DFT results

[DFT (r2SCAN)] Ni5Pd3B4 (Cm, no. 8): mean atomic volume = 10.5 Å3/atom
[DFT (r2SCAN)] Ba2TiSnO6 (Pmm2, no. 25), S atom occupying an O lattice site (site 1 of 5), substitution level 1/24: substitution energy E_sub = 3.92 eV
[r2SCAN50] hexagonal WSi2, Te atom occupying a W lattice site, substitution level 1/9: theoretical max. energy gap near EF = 1.437 eV, theoretical occupied-unoccupied gap = 1.437 eV [lab value: WSi2 (hexagonal, P6222): band gap = 0.4 eV (film, from temperature dependence of resistivity, resistivity versus temperature)]
[hybrid DFT (HSE06)] La6ZrO12 (R-3), neutral Cu interstitial, 38-atom cell, from the pure elements (remark: doubtful: it includes the strain energy of another functional's geometry): ΔEf = -4.71 eV
[rVV10] NbS3-I (P-1, no. 2), Zr atom occupying a Nb lattice site (site 1 of 2), substitution level 1/8: density of states N(E) averaged over approximately EF ± 0.4 eV = 0.239 states/eV per atom
[hybrid DFT (HSE06)] YPt2Cu (P4/mmm), neutral H interstitial, 32-atom cell: density of states N(E) averaged over approximately EF ± 0.4 eV = 0.152 states/eV per atom
[TM] Co3Ag4Cu5 (P3m1, no. 156), Cd atom occupying a Cu lattice site (site 2 of 5), 20% Cd-doped (remark: doubtful): net spin magnetic moment per cell = 5.085 Bohr magnetons
[hybrid DFT (HSE06)] CaNiGa2 (Cmcm, no. 63), (001) surface, 10.3 Å slab: work function = 4.04 eV
[DFT-PBEsol] Ti2WMoC4 (R3m, no. 160), (11-20) surface, 6.1 Å slab: density of states N(E) averaged over approximately EF ± 0.2 eV = 0.449 states/eV per atom
[HSE12s] ZrCu4Al (F-43m), Sn substituting for Al, 1 in 4: density of states N(E) averaged over approximately EF ± 0.4 eV = 0.521 states/eV per atom
[DFT (r2SCAN)] TaFeGe (Pnma, no. 62), (010) surface, 7.6 Å slab: density of states N(E) averaged over approximately EF ± 0.2 eV = 0.566 states/eV per atom, spin polarisation near the Fermi level = -1.68 %, maximum site-projected spin moment = 2.751 Bohr magnetons
[MS0] In3AlAs2Sb2 (Amm2), Pb substituting for In (site 2 of 2), 1 in 12 (remark: doubtful: it includes the strain energy of another functional's geometry): substitution energy E_sub = 0.97 eV
[hybrid DFT (HSE06)] SrTl2SnCl6 (R3, no. 146): theoretical max. energy gap near EF = 4.305 eV, theoretical occupied-unoccupied gap = 4.305 eV
[v2-sregTM] TaSn2PtSe8 (Pm, no. 6), neutral Se vacancy (site 6 of 8), supercell of 36 atoms: density of states N(E) averaged over approximately EF ± 0.4 eV = 0.237 states/eV per atom
[PET-MAD-S 1.6 (machine-learned potential)] Zr10AlSnSb4 (I422, no. 97): stiffness matrix element C44 = 42.79 GPa, VRH Poisson's ratio = 0.285
[DFT-PBEsol] Ba2MnNiAs2N (P1, no. 1): density of states N(E) averaged over approximately EF ± 0.4 eV = 0.491 states/eV per atom, spin polarisation near the Fermi level = 8.44 %, maximum site-projected spin moment = 1.353 Bohr magnetons
[SOGGA] K2Li3I5 (C2/m), neutral Li vacancy (4-fold site), 30-atom cell: theoretical max. energy gap near EF = 3.774 eV, theoretical occupied-unoccupied gap = 0.000 eV
[HISS] SnGe7 (C2/m, no. 12), neutral Ge vacancy (site 5 of 5), supercell of 32 atoms (remark: doubtful: a label or description may not fit the structure that was computed): density of states N(E) averaged over approximately EF ± 0.4 eV = 0.130 states/eV per atom
[PET-MAD-S 1.6 (machine-learned potential)] RuRhPtAl3 (Amm2, no. 38), neutral Al vacancy (next to 6 Al, 2 Pt, 2 Rh and 4 Ru), vs. pure elements, 24 atoms/cell: ΔEf = 3.27 eV
[DFT-PBEsol] Sn4S6SeTe (R3m, no. 160): mean atomic volume = 24.6 Å3/atom
[DFT (r2SCAN)] Ta2WMo (Fm-3m, no. 225), Mn atom occupying a Mo lattice site, substitution level 1/8: density of states N(E) averaged over approximately EF ± 0.4 eV = 0.712 states/eV per atom
[hybrid DFT (HSE06)] Pd2InAl (P4/mmm, no. 123), (110) surface, 17.3 Å slab (remark: doubtful: it includes the strain energy of another functional's geometry): surface energy per unit area = 1.13 J/m²
[DFT (r2SCAN)] Gd2Bi2S3O3 (Cm, no. 8) (remark: doubtful: it includes the strain energy of another functional's geometry): formation energy referenced to the Cm phases of GdBiO3 and GdBiS3 = -33.56 meV per atom
[rVV10] SnGeSb4Te8 (Pm), sheet, 2 layers: theoretical bandgap energy = 0.00 eV